Calculated properties

Ta15Nb (Cmmm), Ti substituting for Ta (site 2 of 7), 1 in 45 by HSE12s => D(E) averaged from about 0.4 eV below to about 0.4 eV above E$_F$ 1.137 states/eV per atom
Sn$_2$Ir, (311)-oriented slab, approximately 8 Å thick, with Pb on the outermost Sn sites by vdW-DF-cx => work function 4.4 eV
K4NiO4 (C2/m) by DFT-HSE06 => mean separation ⟨d⟩ between potassium and its 4 closest neighbors 2.701 Å
GaIn$_2$Sc$_2$N$_5$ (R3m) by DFT (LDA) => calculated largest eigenvalue gap in the neighborhood of the Fermi level 1.573 eV, calculated occupied-unoccupied gap 1.573 eV
Nb$_2$Ti$_3$C$_4$ (C2/m) by DFT-r2SCAN => enthalpy of formation -0.9 eV per atom
CaRbSb (P4/nmm), (100)-oriented surface, thickness t = 8.0 Å by DFT (LDA) => calculated minimum direct band gap 0.717 eV
ZnCd$_5$STe$_5$ (Pmm2), neutral point defect Cd$_{\mathrm{i}}$, 24-atom simulation cell by DFT-PBEsol (remark: doubtful) => total spin moment per cell 0.200 μB, highest spin magnetic moment among all atomic sites 0.049 μB
TaNbVN3 (P3m1), C substituting for N (next to 3 Nb and 3 Ta), 8.33% C by PBEsol+DMFT => largest screened d-shell local moment in the paramagnetic phase 0.102 μB, instantaneous d-shell moment (maximum over sites) 1.685 μB
Cu$_5$Pt$_4$ (I4/mmm) by MEAM (force field) => compression modulus 180 GPa
NpB$_2$C (R$\bar{3}$m), neutral point defect C$_{\mathrm{B}}$, 24-atom simulation cell by DFT (LDA) => D(E) averaged from about 0.4 eV below to about 0.4 eV above E$_F$ 1.332 states/eV per atom, spin polarization P close to the Fermi level 66.14 %, total spin moment per cell 18.34 μB, highest spin magnetic moment among all atomic sites 2.772 μB
SrAs$_3$ (C2/m) by DFT-HSE06 (remark: doubtful: it includes the strain energy of another functional's geometry) => enthalpy of formation -0.7 eV per atom
In$_4$ZnMgO$_8$ (R3m), point defect Cd$_{\mathrm{In}}$ (4-fold site), doped with 25% cadmium by B3LYP => calculated occupied-unoccupied gap 0.000 eV, total spin moment per cell 1 μB, highest spin magnetic moment among all atomic sites 0.185 μB
PtIr$_2$, (010)-oriented slab, approximately 12 Å thick, with Rh on the outermost Ir sites by DFT-HSE06 => D(E) averaged from about 0.2 eV below to about 0.2 eV above E$_F$ 0.781 states/eV per atom
CoFe$_2$Mn$_2$ (Cm) by PBEsol+DMFT => largest screened d-shell local moment in the paramagnetic phase 0.991 μB, instantaneous d-shell moment (maximum over sites) 2.181 μB, effective mass enhancement 1.994
Y$_5$SbSe$_4$ (C2/m), point defect P$_{\mathrm{Se}}$ (site 2 of 2), 1 out of 20 by DFT-PBEsol => D(E) averaged from about 0.4 eV below to about 0.4 eV above E$_F$ 0.456 states/eV per atom
Sr2P2O7 (C2/m), Sn substituting for P, 16.7% Sn by DFT-r2SCAN => total spin moment per cell 1 μB, highest spin magnetic moment among all atomic sites 0.792 μB
Ni$_2$CaO$_5$ (Cmcm), point defect Cu$_{\mathrm{Ni}}$, doped with 25% copper by HISS (remark: not the ground state) => highest spin magnetic moment among all atomic sites 1.477 μB
Si2GeSn (Pmm2), neutral Sn vacancy (next to 2 Ge and 2 Sn), 32-atom cell by DFT-HSE06 => D(E) averaged from about 0.4 eV below to about 0.4 eV above E$_F$ 0.153 states/eV per atom
Zn4SSeTe2 (No. 25), neutral Te_Zn defect (next to 2 Se and 2 Te), 32-atom supercell, referenced to the pure elements by DFT-HSE06 => energy of formation 3.7 eV
Ti2NbMo3N6 (R3), As substituting for N (site 1 of 2), 1 in 24 by DFT-HSE06 => energy of substitution 4.5 eV
CdPb$_5$S$_3$Se$_3$ (Pmm2), point defect I$_{\mathrm{S}}$ (site 1 of 3), 1 out of 6 by optB88-vdW (remark: doubtful: it includes the strain energy of another functional's geometry) => energy of substitution 0.7 eV
CaO$_2$ (Immm), (001)-oriented surface, thickness t = 11.4 Å by DFT-HSE06 => ionization potential (IP) 4.8 eV
D019 SnTi$_3$, point defect Cd$_{\mathrm{Sn}}$, 1 out of 6 by DFT-HSE06 => D(E) averaged from about 0.4 eV below to about 0.4 eV above E$_F$ 0.709 states/eV per atom
Cr$_3$V$_5$, (110)-oriented slab, approximately 8 Å thick, with Fe on the outermost Cr sites by DFT-PBEsol => D(E) averaged from about 0.2 eV below to about 0.2 eV above E$_F$ 1.041 states/eV per atom